First-principles data

PBEsol run on ordered Hf2Ge0.5Si0.5 in I422, (100) slab, 13.1-Å-thick slab finished: surface formation energy = 2.7 J m⁻²
r²SCAN run on F3KSn in R-3, (10-11) slab, 21.4-Å-thick slab finished: surface formation energy = 0.3 J m⁻²
r²SCAN run on AgS3ScSn in Cmcm, (010) slab, 20.5-Å-thick slab (remark: doubtful: it includes the strain energy of another functional's geometry) finished: surface formation energy = 0.2 J m⁻²
SCAN+rVV10 run on Mg3S2Se in Cc, (010) slab, 12.2-Å-thick slab finished: surface formation energy = 0.7 J m⁻²
r²SCAN run on InNY2 in Cmcm, (110) slab, 10.3-Å-thick slab finished: surface formation energy = 1.3 J m⁻²
SG4 run on Ag2Au3Ba3 in Cmcm, (110) slab, 8.8-Å-thick slab (remark: doubtful: it includes the strain energy of another functional's geometry) finished: surface formation energy = 0.6 J m⁻²
PET-OMAD-S (machine-learned potential) run on In3PdRu2Sc3 in P-62m, (10-10) slab, 19.8-Å-thick slab finished: surface formation energy = 1.4 J m⁻²
vdW-DF-cx run on Ru3CoAl4 in I4/mmm, (100) surface, 6.2 Å film (remark: doubtful: it includes the strain energy of another functional's geometry) finished: surface formation energy = 2.8 J m⁻²
HSE06 run on Ag2Al in C2/c, (100) surface, 7.1 Å film (remark: doubtful: it includes the strain energy of another functional's geometry) finished: surface formation energy = 1.0 J m⁻²
PBEsol run on CoPdSi in P4/nmm, (100) slab, 3.5-Å-thick slab finished: surface formation energy = 2.2 J m⁻²
MACE-MPA-0 (machine-learned potential) run on Al4As2GaSb3 in Cm, (010) slab, 8.4-Å-thick slab finished: surface formation energy = 0.5 J m⁻²
HSE06 run on In2MgSe4 in I-42m, (101) slab, 20.7-Å-thick slab finished: surface formation energy = 0.4 J m⁻²
PET-OMAD-S (machine-learned potential) run on I2In in Pnna, (001) slab, 16.6-Å-thick slab finished: surface formation energy = 0.0 J m⁻²
PBEsol run on Ag3Al3Co in R3m, (11-20) slab, 4.3-Å-thick slab finished: surface formation energy = 1.3 J m⁻²
LDA run on BaSiF6 in R-3m, (11-20) surface, 7.2 Å film (remark: doubtful: it includes the strain energy of another functional's geometry) finished: surface formation energy = 0.5 J m⁻²
MACE-MPA-0 (machine-learned potential) run on N4NbTiZr2 in P4mm, (110) slab, 6.7-Å-thick slab finished: surface formation energy = 1.3 J m⁻²
SevenNet-l3i5 (machine-learned potential) run on BaBrHO in Pnma, (010) slab, 10.8-Å-thick slab finished: surface formation energy = 0.3 J m⁻²
PBEsol run on Ni4Sn2YZn in R-3m, (11-20) slab, 4.2-Å-thick slab finished: surface formation energy = 1.4 J m⁻²
r²SCAN run on CoNiGe in Pmc21, (100) surface, 9.4 Å film finished: surface formation energy = 1.5 J m⁻²
TM run on SiTa2 in I4/mcm, (100) slab, 15.3-Å-thick slab (remark: doubtful: it includes the strain energy of another functional's geometry) finished: surface formation energy = 3.7 J m⁻²
PET-OMAD-S (machine-learned potential) run on Nb4Pt3Rh in P4/mmm, (110) slab, 9.9-Å-thick slab finished: surface formation energy = 2.5 J m⁻²
r²SCAN run on Ag6Pd2Pt in C2/m, (100) slab, 16.9-Å-thick slab finished: surface formation energy = 1.3 J m⁻²
HSE12s run on AlPd5Zn4 in P4/mmm, (110) slab, 8.8-Å-thick slab (remark: doubtful: it includes the strain energy of another functional's geometry) finished: surface formation energy = 1.2 J m⁻²
MS0 run on In2AlSb3 in Cmc21, (100) surface, 8.9 Å film (remark: doubtful: it includes the strain energy of another functional's geometry) finished: surface formation energy = 0.4 J m⁻²